Ag3PSe4 (space group #31) by rVV10 (remark: doubtful: it includes the strain energy of another functional's geometry) → formation energy from the elements -0.05 eV atom⁻¹
Mg4Au3As(10-10) (space group #166), 6.7 Å slab by HSE06 (remark: doubtful) → electronic density of states near the Fermi level (within about 0.2 eV) 0.228 states/eV per atom
NbNi2Al(1 1 0) (space group #123), 13.7 Å slab by r2SCAN → electronic density of states near the Fermi level (within about 0.2 eV) 0.588 states/eV per atom
YSc2Ni3 (space group #123) by PBEsol → elastic constant C33 177.7 GPa, elastic constant C44 40.27 GPa, polycrystalline Poisson's ratio ν (Hill average) 0.324, longitudinal sound velocity vl (polycrystalline) 5.264 km/s, shear sound speed (polycrystalline) 2.684 km/s, Debye temperature ΘD from the average sound velocity 353.3 K
CdF2(1 1 0) (space group #136), 10.8 Å slab by HSEsol+SOC → ionization potential (IP) 9.27 eV; vs measured: CdF2 (Fm-3m): ionisation energy 11.7 eV (photoemission threshold, UPS)
RuIn3(1 0 0) (space group #136), 17.5 Å slab by HSE06 (remark: doubtful: it includes the strain energy of another functional's geometry) → γ_surf 1.63 J/m2
La6Sn3O2 (space group #139) by r2SCAN+D3(BJ) → computed bandgap 0.00 eV
La2MoO5 (space group #87) by r2SCAN+rVV10 → computed largest gap near EF 1.242 eV, computed HOMO-LUMO gap 0.513 eV
Sr4Zn3Ge (space group Pmm2) by r2SCAN → electronic density of states near the Fermi level (within about 0.4 eV) 0.692 states/eV per atom
ScPd14Zn (space group P4/mmm), neutral Pd vacancy (site 3 of 5), 32-atom cell by r2SCAN → electronic density of states near the Fermi level (within about 0.4 eV) 1.052 states/eV per atom
In4GaAl3Sb8 (space group #160), Si(In) defect (site 1 of 2), 1 out of 8 by r2SCAN → cell length a 8.981 Å, cell length c 21.92 Å, average nearest-neighbor distance at the 4-coordinate dopant site 2.656 Å, change in average atomic volume -0.818 %
elpasolite Rb2NaCuF6, Zn(Cu) defect, 1 out of 4 by PBEsol (remark: doubtful: two programs disagree under PBEsol) → total magnetic moment per cell 5 Bohr magnetons
PrCo2Si2 (space group #139) by HSE06 → electronic density of states near the Fermi level (within about 0.2 eV) 0.263 states/eV per atom, spin polarization P close to the Fermi level 8.12 %, maximum atom-resolved spin moment 1.980 Bohr magnetons
Ti3Pd3Ge2Si(10-10) (space group #189), 22.6 Å slab by r2SCAN → mean NN distance 2.537 Å, film thickness t from the outermost nuclear positions 21.22 Å, separation of the closest pair of atoms 2.407 Å
Cu3Zn (space group #12), neutral Vac(Cu) defect (site 1 of 3), 32-atom simulation cell, Zn-rich chemical potentials by r2SCAN → energy of formation 0.86 eV
PtSnTe (space group Pca21), neutral Pt-on-Te antisite, 24-atom cell by r2SCAN (remark: doubtful: the average over energy may be far from the value at the Fermi level itself, and can even change the other way) → electronic density of states near the Fermi level (within about 0.4 eV) 0.154 states/eV per atom